DFT results

Ti2NbAlC2 (titanium niobium aluminum carbide) (P3m1), neutral missing Ti atom (site 1 of 4), 48-atom cell, chemical potentials of the pure elements
functional: PET-MAD-S 1.6 (machine-learned potential)
formation enthalpy: 4.8 eV

boron nitride (P-6m2), neutral missing B atom (site 2 of 2), boron-rich, 36 atoms/cell
functional: MACE-MPA-0 (machine-learned potential)
remark: doubtful: it includes the strain energy of another functional's geometry
formation enthalpy: 7.0 eV

Au-Ag compound AuAg3 (P-6m2), neutral missing Ag atom (next to 9 Ag and 3 Au), silver-rich, 36 atoms/cell
functional: PET-MAD-S 1.6 (machine-learned potential)
formation enthalpy: 0.8 eV

Si5C4Ge (Cm), neutral missing C atom (site 1 of 4), 30-atom cell, chemical potentials of the pure elements
functional: PET-OMat-S (machine-learned potential)
formation enthalpy: 3.1 eV